Calculations on a N atom occupying a Se lattice site in RbBSe3 (#14) (Wyck. 4e, frac. coords [0.04, 0.69, 0.86]) with r2SCAN+rVV10 with HSE06 band edges yield an unpaired-spin count for q = 0 of 1 and an unpaired-spin count for q = -1 of 0.00. With r2SCAN with HSE06 band edges, we obtain for a Hf atom occupying an Al lattice site in AlN (remark: further charges may be stable) an unpaired-spin count for q = +1 of 0.00 and an unpaired-spin count for q = 0 of 1. Calculations on Zn on As's site in Zn3(AsO4)2 (P21/c) with r2SCAN with HSE06 band edges yield an unpaired-spin count for q = +2 of 3, an unpaired-spin count for q = +1 of 0.00, an unpaired-spin count for q = 0 of 1, an unpaired-spin count for q = -1 of 2, an unpaired-spin count for q = -2 of 1 and an unpaired-spin count for q = -3 of 0.00. Calculations on an O self-interstitial in Ba2ZnO3 (#15) with r2SCAN with HSE06 band edges (remark: further charges may be stable) yield an unpaired-spin count for q = 0 of 0.00, an unpaired-spin count for q = -1 of 1 and an unpaired-spin count for q = -2 of 0.00. Calculations on an Al atom occupying a Zn lattice site in Y2ZnS4 (#62) with r2SCAN with HSE06 band edges yield an unpaired-spin count for q = +1 of 0.00 and an unpaired-spin count for q = 0 of 1. Calculations on a Fe atom occupying a Zn lattice site in chalcopyrite ZnGeP2 with r2SCAN with HSE06 band edges yield an unpaired-spin count for q = +1 of 5, an unpaired-spin count for q = 0 of 4 and an unpaired-spin count for q = -1 of 3. Calculations on Ti on the Mg site in Mg4TiN4 (#2) (Wyckoff position 2i (0.25, 0.74, 0.5)) with r2SCAN with HSE06 band edges (remark: further charges may be stable) yield an unpaired-spin count for q = +2 of 0.00 and an unpaired-spin count for q = +1 of 1. Calculations on interstitial Fe in MgO with r2SCAN with HSE06 band edges (remark: further charges may be stable) yield an unpaired-spin count for q = +3 of 5, an unpaired-spin count for q = +2 of 4, an unpaired-spin count for q = +1 of 3 and an unpaired-spin count for q = 0 of 2. With r2SCAN with HSE06 band edges, we obtain for C on O's site in AlGeO3 (P-31m) an unpaired-spin count for q = +4 of 0.00, an unpaired-spin count for q = +2 of 0.00, an unpaired-spin count for q = +1 of 1, an unpaired-spin count for q = 0 of 2, an unpaired-spin count for q = -1 of 1 and an unpaired-spin count for q = -2 of 0.00. With r2SCAN with HSE06 band edges, we obtain for a Li atom occupying a Mg lattice site in chalcopyrite MgGeP2 (remark: further charges may be stable) an unpaired-spin count for q = 0 of 1 and an unpaired-spin count for q = -1 of 0.00. Calculations on a N atom occupying a S lattice site in CuZn2AlS4 (#121) with r2SCAN with HSE06 band edges (remark: further charges may be stable) yield an unpaired-spin count for q = 0 of 1 and an unpaired-spin count for q = -1 of 0.00. Calculations on a Si atom occupying an Al lattice site in Sr2AlGeP (#11) with r2SCAN+rVV10 with HSE06 band edges yield an unpaired-spin count for q = +1 of 0.00 and an unpaired-spin count for q = 0 of 1.